PBEsol predicts that a (010)-oriented Y₃RhPd₂In₂Sn surface [Amm2, no. 38] (d_slab = 13.2 Å) has a calculated band gap of 0.00 eV.